| crystal | case | theory | remark | result |
|---|---|---|---|---|
| bare W(110) slab | one impact of a neutral 25 eV H atom, θ_i = 0° from the normal, aim point 0.1 Å off the topmost W, impact parameter b = 0.10 Å (top W) and 1.48 Å (W, 2.1 Å deep), T_slab = 0 K, depth = 0 at the topmost host atom, positive downward | r2SCAN molecular dynamics | one trajectory, not a mean; leaves out the loss to the electrons, which may be larger | distance from the projectile to the nearest atom at 5.3 fs 1.87 Å; distance from the projectile to the nearest atom at 6.1 fs 2.50 Å |
| bare Pt(111) slab | one impact of a neutral 6.8 eV Xe atom, incident angle 45° (0° = normal), undeflected path 1.34 Å from one Pt and 1.03 Å from a second, both in the top layer, sample at 0 K, depths referenced to the topmost host atom, negative outward | r2SCAN molecular dynamics | one trajectory, not a mean | distance from the projectile to the nearest atom at 133.1 fs 2.24 Å; distance from the projectile to the nearest atom at 193.1 fs 2.75 Å; distance from the projectile to the nearest atom at 250.3 fs 3.23 Å; distance from the projectile to the nearest atom at 278.4 fs 3.61 Å; distance from the projectile to the nearest atom at 335.1 fs 4.55 Å |